Simulation summary

r2SCAN+U predicts that K2Cu3ZnP3O12F (P2_1/m) has an electrons per atom (filled shells, K 3p) of 6.0, a band centre from the valence band top (filled shells, K 3p) of -11.04 eV, an electrons per atom (filled shells, Cu 3d) of 9.2, a band centre from the valence band top (filled shells, Cu 3d) of -3.17 eV, an electrons per atom (filled shells, Zn 3d) of 9.9 and a band centre from the valence band top (filled shells, Zn 3d) of -3.91 eV.

r2SCAN gives Al2Ir2MnHf2Mg (P-4m2) an electrons per atom (filled shells, Al 3p) of 2.7 and a band centre from the Fermi level (filled shells, Al 3p) of -3.62 eV.

r2SCAN predicts that Cu2MgCa5 (Immm) has an electrons per atom (filled shells, Cu 3d) of 9.9 and a band centre from the Fermi level (filled shells, Cu 3d) of -3.07 eV.

r2SCAN+U predicts that GaIn2CeBr6 (P2_1/c) has an electrons per atom (filled shells, Ga 4s) of 1.9, a band centre from the valence band top (filled shells, Ga 4s) of -3.27 eV, an electrons per atom (filled shells, Ga 4p) of 0.9, an electrons per atom (filled shells, Br 4p) of 5.3 and a band centre from the valence band top (filled shells, Br 4p) of -2.39 eV.